Simulation summary

GaN (gallium(III) nitride), Vac_{Ga}–S_{N} center, charge +1, spin 3/2, about C3v symmetry, nucleus: Ga with 4 N at 1.93 to 1.94 Å, 1.93 Å from the atom with the most spin, mean of 6 alike by DD-PBE0 on HSE06 geometries (remark: the ground state is unsure; the isotropic part lacks core polarization) => isotropic hyperfine parameter a(⁶⁹Ga) -33.7 MHz, ⁶⁹Ga anisotropic hyperfine parameter b (A∥ = a + 2b) 0.31 MHz